At the r²SCAN on r²SCAN+rVV10 geometries level, a free-standing (101) film of 8 cation layers cut from polar orthorhombic (Pca21) Hf0.5Zr0.5O2 (polar axis c, Hf and Zr in alternate planes, at +3% biaxial strain, bare) (remark: not checked against measurements; it may have no barrier to the lower form; only metastable) shows a vacuum level at the polarization's positive face minus that at its negative face of -1.08 eV.
According to HSE06 on r²SCAN+rVV10 geometries, a free-standing (011) film of 6 cation layers cut from polar orthorhombic (Pca21) HfO2 (polar axis c, with 1 × (OH⁻ added on the positive face and H⁺ added on the negative face) per 37 Å² cell) (remark: not checked against measurements; sensitive to the arrangement of H) has a vacuum level at the polarization's positive face minus that at its negative face of 1.33 eV and a change in ionisation energy from the bare film (from the bulk band edge, mean of both faces) of 0.22 eV.
At the LDA on r²SCAN+rVV10 geometries level, a free-standing (001) slab of polar orthorhombic (Pca21) ZrO2 with 12 cation layers (polar axis c, with 1 × (OH⁻ added on the positive face and H⁺ added on the negative face) per 27 Å² cell) (remark: not checked against measurements; sensitive to the arrangement of H) shows a vacuum level at the polarization's positive face minus that at its negative face of 0.30 eV.
According to r²SCAN on r²SCAN+rVV10 geometries, a free-standing wurtzite (P6_3mc) AlN(0001) slab with 6 cation layers (2×2 cell, with 2 × (Cl⁻ added on the positive face and H⁺ added on the negative face) per 33 Å² cell) (remark: not checked against measurements; sensitive to the arrangement of H) has a vacuum level at the polarization's positive face minus that at its negative face of -1.11 eV.
According to r²SCAN+rVV10, a free-standing wurtzite (P6_3mc) GaN(0001) slab with 10 cation layers (bare) (remark: not checked against measurements; the relaxation didn't fully converge; unsure, as the film's gap is nearly or fully closed in r2SCAN+rVV10) has a vacuum level at the polarization's positive face minus that at its negative face of -2.11 eV.